First-principles data

MACE-MPA-0 (machine-learned potential) predicts that MgCd₃SeS₃ (space group R3m, No. 160) has a volume of 26.4 Å³ per atom.
WC predicts that Ti₃Mo₃IrCu (space group R3, No. 146) has a density of states within about 0.2 eV of the Fermi level of 0.787 states/eV per atom.
OFR2 predicts that GeC₇ (space group P4̄3m, No. 215) (remark: doubtful: it includes the strain energy of another functional's geometry) has an energy of mixing from Ge and C in the Fd-3m structure of 654.6 meV/atom.
PET-MAD-S 1.6 (machine-learned potential) predicts that MgCd2SSe2 (space group Immm) has a shear modulus (Hill average) of 35.72 GPa, a Young's modulus (Hill average) of 91.56 GPa, a Poisson's ratio (Hill average) of 0.282, a longitudinal speed of sound in a polycrystal of 4.538 km/s, a transverse speed of sound in a polycrystal of 2.502 km/s and an elastic Debye temperature of 299.5 K.
HSE06 predicts that Ba2AuSb (space group P4/mmm) (remark: doubtful: it includes the strain energy of another functional's geometry) has an energy relative to the Fm-3m structure of 100.2 meV/atom.
PBEsol+SOC gives TiVGe (space group P6̄2m, No. 189) a density of states within about 0.2 eV of the Fermi level of 1.022 states/eV per atom, a largest spin moment on one atom of 0.676 μB and a largest orbital moment on one atom, in size of 0.042 μB.
HSE06 gives CdAlSbSe (space group R3m, No. 160) ((0001)-plane biaxial strain: -2.4%) a computed smallest direct gap of 1.146 eV.
PET-OMat-S (machine-learned potential) predicts that Sc₂HfGa₅ (space group I4mm, No. 107) has a bulk modulus of 85 GPa.